Computed values

Formula, Symmetry, Case, Functional, Remark, N(E) within ~0.4 eV of E_F [states/eV per atom]
CGaTi₃, No. 65, "neutral carbon vacancy, 30-atom supercell", DFT (LDA), -, 0.829
TiAl3, I4/mmm, "Zn substituting for Ti (site 2 of 2), 12.5% Zn", DFT-PBEsol, -, 0.369
AlCTi₂ MAX phase, -, "carbon-site oxygen, substituted fraction x = 1/8", MS0, -, 0.386
TeZr₇, No. 225, "tellurium-site bromine, substituted fraction x = 1/4", r²SCAN-L, -, 1.233
B2 AlRu, -, -, DFT-HSE06, -, 0.606
NbPtS2Te2, P1, -, GAM, -, 0.553
D022 NbPd3, I4/mmm, "Ge substituting for Pd (site 1 of 2), 16.7% Ge", SCAN, -, 0.585
Hf2AlGe4, P-4m2, -, optB88-vdW, -, 0.277
Ta2Mo2S5Se3, P3m1, "Sb substituting for Ta (next to 3 S and 3 Se), 1 in 6", optB88-vdW, -, 0.331
AcCoIrO₆, No. 149, "neutral native actinium interstitial, 27-atom supercell", DFT-PBEsol, "doubtful: the average over energy may be far from the value at the Fermi level itself, and can even change the other way", 0.540
Au₂PtZn, No. 99, "zinc-site aluminum, substituted fraction x = 1/8", r²SCAN+rVV10, -, 0.292
GaMg₂Rh, No. 194, "gallium-site aluminum, substituted fraction x = 1/8", DFT-r2SCAN, -, 0.497